Computed values

Crystal & Symmetry & Case & Theory & Substitution energy E$_{sub}$ [eV] \\
\hline
K$_{2}$NaCdF$_{6}$ & No. 87 & $\mathrm{Hg_{Cd}}$ center, 1 out of 4 & DFT-r2SCAN & 1.90 \\